With r²SCAN+rVV10, we obtain for the Ia-3 Lu2O3 (110)/Ia-3 Dy2O3 (110) interface an interface separation energy of 3.27 J m⁻², a shortest film–substrate distance of 2.17 angstrom and an interface dipole potential step ΔV of 0.480 eV.

With r²SCAN+rVV10 with HSE06 band edges, we obtain for the F-43m CdS (110)/P31c Ge3N4 (10-10) heterojunction a barrier height for holes going from CdS to Ge3N4 of 0.206 eV and a barrier height for electrons going from Ge3N4 to CdS of -1.51 eV.

Calculations on the R-3m Bi2GeTe4 (0001)/C2/m As2Te3 (001) heterojunction with r²SCAN+rVV10 with HSE06 band edges yield a barrier height for holes going from Bi2GeTe4 to As2Te3 of -0.369 eV and a barrier height for electrons going from As2Te3 to Bi2GeTe4 of -0.691 eV.

With r²SCAN+rVV10, we obtain for the F-43m GaAs (110)/C2/m Ga2O3 (100) interface an interface separation energy of 0.392 J m⁻², a shortest film–substrate distance of 2.00 angstrom and an interface dipole potential step ΔV of -0.0936 eV.

With r²SCAN+rVV10, we obtain for Na(110) on TiO2-ended BaTiO3(001) (cubic perovskite structure) a vertical distance across the interface of 1.82 angstrom.

With r²SCAN+rVV10 with HSE06 band edges, we obtain for the C2/m SrBi2O4 (100)/Pnma YAlO3 (100) heterojunction, lattice match 2 a barrier height for holes going from SrBi2O4 to YAlO3 of 1.88 eV and a barrier height for electrons going from YAlO3 to SrBi2O4 of -1.94 eV.

With r²SCAN+rVV10, we obtain for C2/m MnPS3(001) on P-3m1 Ba5Nb4O15(0001) an interface separation energy of 0.374 J m⁻², a shortest film–substrate distance of 3.49 angstrom and an interface dipole potential step ΔV of 0.153 eV.

With r²SCAN with HSE06 band edges, we obtain for a film of Rh2Ge on AlP (001) (remark: this method failed a lab check: a barrier's change between two contacts on one III–V crystal; this method failed a lab check: a barrier's change between two nitrides or other such compounds on Si or Ge) a φBn of 0.828 eV and a φBp of 1.43 eV.

With r²SCAN+rVV10, we obtain for P21/m HfS3(001) on P2/c NiWO4(120) an interface separation energy of 0.351 J m⁻², a shortest film–substrate distance of 2.74 angstrom and an interface dipole potential step ΔV of -0.770 eV.

Calculations on the Pmc2_1 AlGaN2 (100) [wurtzite (11-20)]/F-43m BN (110) interface with r²SCAN+rVV10 yield an interface separation energy of 1.27 J m⁻², a shortest film–substrate distance of 1.45 angstrom and an interface dipole potential step ΔV of -0.988 eV.

Calculations on the Fm-3m Ca (100)/I4/mmm Sr3Ti2O7 (001) interface with r²SCAN+rVV10 (remark: this method failed a lab check: work of separation) yield an interface separation energy of 1.48 J m⁻².

With r²SCAN+rVV10, we obtain for the P6_3/mmc Co (0001)/P6_3/mmc BN (0001) interface (remark: this method failed a lab check: work of separation) an interface separation energy of 1.13 J m⁻².

With r²SCAN+rVV10, we obtain for the R3m MoS2 (0001)/F-43m SiC (111)B interface an interface separation energy of 0.723 J m⁻², a shortest film–substrate distance of 2.27 angstrom and an interface dipole potential step ΔV of -0.231 eV.

Calculations on Fm-3m Ag(110) on R-3c RhF3(10-14) with r²SCAN+rVV10 yield a shortest film–substrate distance of 2.27 angstrom and an interface dipole potential step ΔV of -3.11 eV.

With r²SCAN+rVV10 with HSE06 band edges, we obtain for the P6_3mc CdBr2 (0001) [4H polytype]/I-42d CuGaSe2 (101) heterojunction a barrier height for holes going from CdBr2 to CuGaSe2 of -2.30 eV and a barrier height for electrons going from CuGaSe2 to CdBr2 of 0.222 eV.

With HSE06 + SOC, we obtain for the Cd0.6875Zn0.3125Te/Hg0.375Zn0.125Cd0.5Te heterojunction, strained to Zn0.375Cd0.625Te (001) a barrier height for electrons going from Cd0.6875Zn0.3125Te to Hg0.375Zn0.125Cd0.5Te of -0.510 eV, a barrier height for holes going from Cd0.6875Zn0.3125Te to Hg0.375Zn0.125Cd0.5Te of -0.234 eV, a theoretical energy gap of Cd0.6875Zn0.3125Te of 1.40 eV and a theoretical energy gap of Hg0.375Zn0.125Cd0.5Te of 0.659 eV.

With r²SCAN+rVV10, we obtain for the I4/mmm Sr2ZnN2 (001)/Fm-3m NaCl (100) interface an interface separation energy of 0.853 J m⁻², a shortest film–substrate distance of 2.62 angstrom and an interface dipole potential step ΔV of -1.30 eV.

Calculations on the Pnma BeAl2O4 (101)/Fd-3m Si (100) heterojunction with r²SCAN+rVV10 with HSE06 band edges yield a barrier height for holes going from BeAl2O4 to Si of -4.23 eV and a barrier height for electrons going from Si to BeAl2O4 of 3.06 eV.

Calculations on a MoS2/W0.25Mo0.75Te2 heterobilayer with HSE06 with r²SCAN's spin-orbit shift yield a theoretical energy gap of W0.25Mo0.75Te2 of 1.33 eV and a theoretical energy gap of MoS2 of 2.07 eV.

With DFT (r2SCAN), we obtain for monoclinic cesium copper scandium selenide (CsCu2Sc3Se6) (space group C2/m) a formation energy per atom of -1.5 eV/atom.

Calculations on the F-43m ZnTe (110)/Pca2_1 HfO2 (110) heterojunction with r²SCAN+rVV10 with HSE06 band edges yield a barrier height for holes going from ZnTe to HfO2 of 3.27 eV and a barrier height for electrons going from HfO2 to ZnTe of -0.733 eV.

With r²SCAN+rVV10 with HSE06 band edges, we obtain for the Pnnm InS (010)/Cmc2_1 Si2N2O (110) heterojunction a barrier height for holes going from InS to Si2N2O of 0.959 eV and a barrier height for electrons going from Si2N2O to InS of -3.80 eV.

With r²SCAN+rVV10, we obtain for the I-42m Cu2ZnSiTe4 (001)/P6_3/mmc MoTe2 (0001) interface an interface separation energy of 0.345 J m⁻², a shortest film–substrate distance of 2.60 angstrom and an interface dipole potential step ΔV of 0.507 eV.

Calculations on the P6_3/mmc CrSb (10-11)/P6_3/mmc BN (0001) interface with r²SCAN+rVV10 (remark: this method failed a lab check: work of separation) yield an interface separation energy of 0.535 J m⁻².